DFT results

According to r2SCAN on r2SCAN+rVV10 geometries, a C atom (in C11H10Co2O5; bonded to 2 C and 2 Co) of the adsorbed product of the step CCTBA → CO* + C11H10Co2O5* (CCTBA dissociates at its Co-C bond) on pristine iridium (111) substrate (surface coverage 0.98 nm⁻²) (remark: the product may have lower forms) has a ground-state Bader charge of C of -0.30 e, a net Bader charge of the core-ionized carbon atom, core-hole charge included of -1.19 e and a gain in QTAIM electron population of the adsorbate due to the core hole (exaggerates the charge transfer) of 0.91. At the r2SCAN on r2SCAN+rVV10 geometries level, a C atom (in CHO2; bonded to H and 2 O) of reacted HCOOH (split into CHO2 (on In) and H (on O)) on hydroxylated bixbyite In2O3(111), with 3.4 bridging OH per nm² (coverage 0.56 per nm²) (remark: other products may be lower; less sure, as electrons probably drifted into a level that the hole pulls down) shows a net Bader charge of the core-ionized carbon atom, core-hole charge included of 0.49 e and a gain in QTAIM electron population of the adsorbate due to the core hole (exaggerates the charge transfer) of 0.37. According to r2SCAN on r2SCAN+rVV10 geometries, a C atom (in C6H18SbSi2Zn; bonded to 3 H and Si; one of 6 alike) of the adsorbed product of the step O-ZnCl* + Sb(SiMe3)3 → O-Zn(Sb(SiMe3)2)* + SiMe3Cl (earlier: ZnCl2 binds at O-H and loses Cl as HCl) on (101) surface of α-cristobalite SiO2 with a single-silanol density of 4.9 nm⁻² (surface coverage 0.61 nm⁻²) (remark: the product may have lower forms) has a ground-state Bader charge of C of -0.69 e and a CLS_max − CLS_min for C 1s over like atoms (initial state) of 0.31 eV. At the r2SCAN on r2SCAN+rVV10 geometries level, a C atom (bonded to 3 C and Hf; one of 2 alike) of intact adsorbed Hf(MeCp)2Me(OMe) on pristine molybdenum (110) substrate (surface coverage 0.65 nm⁻²) (remark: partly dissociated, with a bond stretched by over 18%; at best metastable, as a reacted form is lower) shows a ground-state Bader charge of C of -0.10 e, a net Bader charge of the core-ionized carbon atom, core-hole charge included of -1.27 e, a gain in QTAIM electron population of the adsorbate due to the core hole (exaggerates the charge transfer) of 0.75 and a CLS_max − CLS_min for C 1s over like atoms (initial state) of 0.19 eV. At the r2SCAN meta-GGA level, hexagonal silicon carbide (SiC) in P63mc (wurtzite) shows a Bader charge of C on the site beside 4 Si of -2.77 e and a Bader charge of Si on the site beside 4 C of 2.77 e. At the r2SCAN on r2SCAN+rVV10 geometries level, a C atom (bonded to 3 H and C; one of 2 alike) of intact adsorbed iPrOH on pristine aluminum (111) substrate (surface coverage 0.91 nm⁻²) (remark: the hole is probably overscreened in this small cell; a charge-transfer final state, so the main line may lie higher) shows a net Bader charge of the core-ionized carbon atom, core-hole charge included of -1.13 e and a gain in QTAIM electron population of the adsorbate due to the core hole (exaggerates the charge transfer) of 0.49. According to r2SCAN on r2SCAN+rVV10 geometries, a C atom (bonded to 2 C and Co, and to Ge of the surface) of intact adsorbed dicobalt hexacarbonyl tert-butylacetylene on bare Ge(100) p(2×2) surface with tilted dimers (surface coverage 0.78 nm⁻²) (remark: partly dissociated, with a bond stretched by over 18%) has a ground-state Bader charge of C of -0.39 e, a net Bader charge of the core-ionized carbon atom, core-hole charge included of -1.21 e and a gain in QTAIM electron population of the adsorbate due to the core hole (exaggerates the charge transfer) of 0.51. At the r2SCAN on r2SCAN+rVV10 geometries level, a C atom (in C8H24N4Ta; bonded to 3 H and N; C-N 1.47 Å; one of 6 alike) of the adsorbed product of the step Ta(NMe2)5 → Ta(NMe2)4* + NMe2* on clean anatase-TiO2(101) slab (surface coverage 0.86 nm⁻²) (remark: the product may have lower forms) shows a ground-state Bader charge of C of 0.30 e, a net Bader charge of the core-ionized carbon atom, core-hole charge included of -0.80 e, a gain in QTAIM electron population of the adsorbate due to the core hole (exaggerates the charge transfer) of 0.20 and a CLS_max − CLS_min for C 1s over like atoms (initial state) of 0.20 eV. According to r2SCAN on r2SCAN+rVV10 geometries, a C atom (in C13H17HfO; bonded to 3 C and Hf; one of 2 alike) of reacted Hf(MeCp)2Me(OMe) (split into C13H17HfO (on O) and CH3 (on Ru)) on Ru(0001), with a quarter layer of O in hcp hollows (2×2) (coverage 0.57 per nm²) (remark: other products may be lower) has a ground-state Bader charge of C of -0.08 e, a net Bader charge of the core-ionized carbon atom, core-hole charge included of -1.26 e and a gain in QTAIM electron population of the adsorbate due to the core hole (exaggerates the charge transfer) of 0.47. At the r2SCAN on r2SCAN+rVV10 geometries level, a C atom (bonded to H and 2 C, and to Ta of the surface; C-C 1.37 to 1.48 Å, C-surface Ta 2.82 Å; one of 4 alike) of intact adsorbed benzene on bare, distorted (100) surface of cubic TaN (surface coverage 0.65 nm⁻²) (remark: the thin slab distorts; the surface is metastable, as it has a lower form) shows a ground-state Bader charge of C of -0.16 e, a net Bader charge of the core-ionized carbon atom, core-hole charge included of -1.25 e, a gain in QTAIM electron population of the adsorbate due to the core hole (exaggerates the charge transfer) of 0.75 and a CLS_max − CLS_min for C 1s over like atoms (initial state) of 0.07 eV. At the r2SCAN on r2SCAN+rVV10 geometries level, a C atom (bonded to 3 H and C) of intact adsorbed BuPO3H2 on pristine copper (111) substrate (surface coverage 0.67 nm⁻²) shows a ground-state Bader charge of C of 0.00 e, a net Bader charge of the core-ionized carbon atom, core-hole charge included of -1.13 e and a gain in QTAIM electron population of the adsorbate due to the core hole (exaggerates the charge transfer) of 0.23. According to r2SCAN on r2SCAN+rVV10 geometries, a C atom (bonded to 3 H and In, and to Zr of the surface) of intact adsorbed InMe3 on hydroxylated monoclinic ZrO2 (-111) facet with 4.5 μ-OH groups per nm² (surface coverage 0.75 nm⁻²) (remark: a bond of the surface opens) has a ground-state Bader charge of C of -0.48 e, a net Bader charge of the core-ionized carbon atom, core-hole charge included of -1.22 e and a gain in QTAIM electron population of the adsorbate due to the core hole (exaggerates the charge transfer) of 0.17. At the r2SCAN on r2SCAN+rVV10 geometries level, a C atom (in C9H21O3Ti; bonded to H, O and 2 C; C-O 1.44 Å, C-C 1.51 to 1.52 Å; one of 2 alike) of the adsorbed product of the step Ti(OiPr)4 → Ti(OiPr)3* + OiPr* on bare w-ZnO(10-10) (surface coverage 0.75 nm⁻²) (remark: the product may have lower forms) shows a ground-state Bader charge of C of 0.50 e, a net Bader charge of the core-ionized carbon atom, core-hole charge included of -0.59 e, a gain in QTAIM electron population of the adsorbate due to the core hole (exaggerates the charge transfer) of 0.19 and a CLS_max − CLS_min for C 1s over like atoms (initial state) of 0.20 eV. At the r2SCAN on r2SCAN+rVV10 geometries level, a C atom (in C6H14N; bonded to 3 H and C; one of 4 alike) of the adsorbed product of the step SiH3(NiPr2) → SiH3* + NiPr2* on clean InAs(110) (surface coverage 0.64 nm⁻²) (remark: the product may have lower forms) shows a ground-state Bader charge of C of -0.02 e, a net Bader charge of the core-ionized carbon atom, core-hole charge included of -1.10 e, a gain in QTAIM electron population of the adsorbate due to the core hole (exaggerates the charge transfer) of 0.15 and a CLS_max − CLS_min for C 1s over like atoms (initial state) of 0.20 eV.